r2SCAN predicts that Au$_{2}$CuPd in No. 123 has a size of the Cu NMR quadrupolar coupling C$_{Q}$ of 2.08 MHz and a maximum copper nuclear quadrupole resonance (NQR) frequency of 1.04 MHz.
HSE06 predicts that UB$_{4}$H$_{16}$ in No. 63 has a calculated bandgap of 3.05 eV.
r2SCAN predicts that InFeMn$_{2}$C in No. 123 (remark: metallic, and in good metals electrons carry most of the heat) has a bulk/shear modulus ratio of 1.71, a longitudinal wave velocity of 5.57 km s⁻¹, a transverse sound velocity of 3.19 km s⁻¹, an average elastic wave velocity v$_{m}$ of 3.54 km s⁻¹, a θ$_{D}$ of 448 K and a theoretical minimum κ$_{L}$ of 1.2 W/mK.
r2SCAN shifted to the HSE06 gap predicts that IrCa$_{2}$K$_{2}$O$_{6}$ in No. 12 has a calculated optical absorption onset relative to E$_{g}$ of 0.03 eV, a direct absorption onset at α = 10 μm⁻¹ of 2.54 eV, a linear absorption coefficient (direct transitions, 589 nm) of 0.00 per μm and an ideal solar cell efficiency η (thickness L = 0.5 μm, direct absorption) of 9.5 %.
GW (G0W0@r2SCAN) predicts that LaO$_{3}$ in No. 63 has a calculated min. direct gap of 1.69 eV, a Z$_{VBM}$ of 0.64 and a quasiparticle weight at the conduction band minimum of 0.64.
HSE06 predicts that Li$_{5}$Fe$_{2}$C$_{2}$O$_{14}$P$_{2}$ in No. 1 has a largest magnitude of the magnetisation integrated over one Fe-centred atomic sphere of 4.04 μ_B.
r2SCAN predicts that Cu3Au-type Ni$_{3}$Mn has a CIELAB lightness of 83, a CIELAB a* of -6, a CIE b* of 2 and a colour coordinate C* (CIELAB) of 7.
r2SCAN+U+rVV10 gives Mn$_{2}$SrCsBr$_{8}$ in No. 147 a mean Bader basin volume V$_{Bader}$ of Cs of 40.6 Å^3, a mean Bader basin volume V$_{Bader}$ of Sr of 19.5 Å^3, a mean Bader basin volume V$_{Bader}$ of Mn of 14.4 Å^3 and a mean Bader basin volume V$_{Bader}$ of Br of 40.4 Å^3.
r2SCAN predicts that SnRhRuZr in No. 216 has a ΔE$_{f}$ of -0.69 eV atom⁻¹.
r2SCAN gives La8Sn5Sb in I-4 an elastic tensor component C$_{11}$ of 96.1 GPa, an elastic tensor component C$_{12}$ of 27.8 GPa, an elastic tensor component C$_{13}$ of 26.9 GPa, an elastic tensor component C$_{33}$ of 94.7 GPa, an elastic tensor component C$_{44}$ of 22.8 GPa and an elastic tensor component C$_{66}$ of 23.6 GPa.
r2SCAN predicts that Co$_{3}$Mn$_{3}$Si$_{2}$ in No. 160 has an elastic tensor component C$_{11}$ of 343 GPa, an elastic tensor component C$_{12}$ of 96.2 GPa, an elastic tensor component C$_{13}$ of 62.2 GPa, an elastic tensor component C$_{33}$ of 370 GPa, an elastic tensor component C$_{44}$ of 95.9 GPa and an elastic tensor component C$_{14}$ of -33.4 GPa.
r2SCAN+rVV10 gives Ba$_{8}$P$_{3}$NCl$_{4}$ in No. 166 a mean Bader basin volume V$_{Bader}$ of Ba of 29.3 Å^3, a mean Bader basin volume V$_{Bader}$ of P of 41.0 Å^3, a mean Bader basin volume V$_{Bader}$ of N of 25.7 Å^3 and a mean Bader basin volume V$_{Bader}$ of Cl of 36.4 Å^3.